formula, symmetry, case, method, remark, "ΔP_min, lowest principal value of the transition-state elastic dipole tensor less the orientational average of the ground-state one (P > 0 for expansion) [eV]", "ΔP2 (ΔP1 ≤ ΔP2 ≤ ΔP3), principal values of the saddle-point elastic dipole minus the orientation-averaged ground-state dipole, positive = expansive [eV]", "highest principal value of the activation elastic dipole tensor (saddle point minus orientation-averaged ground state, positive for expansion) [eV]"
rock-salt ZrN, -, "zirconium-vacancy-assisted migration of zirconium-site silver, path: the lowest for long-range travel", DFT (PBEsol), a rival form or path lies close; not checked against measurements, 1.6, 10.6, 22.2
MgO, Fm-3m, "Ca migration by the vacancy mechanism, path: the lowest for long-range travel, on Mg's site, paired with a vacancy of Mg, charge -2", hybrid DFT (HSE06), not checked against measurements, -6.8, -3.5, 19.8
alpha-quartz GeO2, -, "platinum hopping between interstitial positions, path: the lowest for long-range travel along one line, charge 0", hybrid DFT (HSE06), a rival form or path lies close; not checked against measurements, -4.9, 0.0, 3.8
zinc-blende AlAs, -, "tin hopping between interstitial positions, path: the lowest for long-range travel, charge +2", DFT (PBEsol), a rival form or path lies close; not checked against measurements, -8.2, -0.2, 6.8
cubic Sc2O3, "Ia-3, no. 206", "calcium hopping between interstitial positions, path: the lowest for long-range travel, charge +2", DFT (PBEsol), not checked against measurements, -4.2, 6.6, 15.9
theta-Al2O3, -, "aluminum-vacancy-assisted migration of aluminum-site iron, path: the lowest for long-range travel along one line, charge -3", hybrid DFT (HSE06), a rival form or path lies close; the supercell may bias an open shell's anisotropy; not checked against measurements, -12.1, 0.2, 2.7
cubic BAs, "F-43m, no. 216", "manganese hopping between interstitial positions, path: the lowest for long-range travel, charge 0", DFT (r2SCAN), not checked against measurements, -2.4, 3.2, 13.9
fcc Ag, -, "silver-vacancy-assisted migration of silver-site magnesium, path: the lowest for long-range travel", RPBE, the same calculation in PBEsol missed its lab check, 0.0, 0.6, 4.8
hcp Co, P63/mmc, "W migration by the vacancy mechanism, path: the lowest for long-range travel, on Co's site, paired with a vacancy of Co", RPBE, this method missed its lab check, -2.3, 1.9, 5.7